Simulation summary

| formula | symmetry | system | theory | remark | result |
|---|---|---|---|---|---|
| Co3CaB2 | P6/mmm | - | DFT (PBEsol) | - | lowest Γ-point phonon frequency excluding acoustic modes (imaginary reported as negative) 163.7 1/cm; phonon-induced electrical resistivity parallel to the basal plane at 300 K 15.10 micro-ohm cm; phonon-limited resistivity along the c axis at 300 K 8.450 micro-ohm cm; electron-phonon mass enhancement parameter λ 0.128; mean free path le of conduction electrons at 300 K 17.25 nm |
| TaAl2C3 | P-3m1 | - | r2SCAN meta-GGA | - | lowest Γ-point phonon frequency excluding acoustic modes (imaginary reported as negative) 35.53 1/cm |
| WGeSi | F222 | - | SevenNet-l3i5 (machine-learned potential) | doubtful: it relaxed to a cell whose proportions differ from the given one's by over 8% | lowest Γ-point phonon frequency excluding acoustic modes (imaginary reported as negative) 88.24 1/cm |
| Nb5Ag | P4/mmm | - | PET-OMat-S (machine-learned potential) | - | lowest Γ-point phonon frequency excluding acoustic modes (imaginary reported as negative) 62.99 1/cm |
| Ti2SiC | P4/mmm | -1% uniaxial strain parallel to [100] | DFT-LDA | - | lowest Γ-point phonon frequency excluding acoustic modes (imaginary reported as negative) 73.68 1/cm |
| ScCuTe2 | R3m | - | HSE06 hybrid DFT | - | lowest Γ-point phonon frequency excluding acoustic modes (imaginary reported as negative) 24.85 1/cm |
| Ni2PdGe4 | R-3m | +4.5% biaxial strain parallel to (0001), zero out-of-plane strain | r2SCAN meta-GGA | - | lowest Γ-point phonon frequency excluding acoustic modes (imaginary reported as negative) 50.19 1/cm |
| GaRhSr | P4/nmm | - | HISS | - | lowest Γ-point phonon frequency excluding acoustic modes (imaginary reported as negative) 93.32 1/cm |
| GaAl2P3 | R3 | - | r2SCAN meta-GGA | - | lowest Γ-point phonon frequency excluding acoustic modes (imaginary reported as negative) 99.48 1/cm |
| Zn2PdPt3Y2 | P3m1 | - | DFT (PBEsol) | - | lowest Γ-point phonon frequency excluding acoustic modes (imaginary reported as negative) 60.10 1/cm; phonon-induced electrical resistivity parallel to the basal plane at 300 K 13.49 micro-ohm cm; phonon-limited resistivity along the c axis at 300 K 20.76 micro-ohm cm; electron-phonon mass enhancement parameter λ 0.240; mean free path le of conduction electrons at 300 K 10.66 nm |
| IrZr5 | Cmmm | keeping the Nb5Ir lattice | PET-OMat-S (machine-learned potential) | - | lowest Γ-point phonon frequency excluding acoustic modes (imaginary reported as negative) 121.0 1/cm |
| Al2NbTi3C2 | P3m1 | - | DFT (PBEsol) | - | lowest Γ-point phonon frequency excluding acoustic modes (imaginary reported as negative) 93.51 1/cm |